Simulation summary

Crystal & System & Functional & Remark & Quadrupole coupling C_Q of ¹⁷O [MHz] \\
\hline
amorphous form of InGaZnO$_4$ & O atom (bonded to 2 Ga and 1 Zn at 1.81 to 2.08 Å), quenched sample no. 5, free of defects & HSE06 on r2SCAN geometries & such values missed their lab check; a learned potential made the glass & 3.56 \\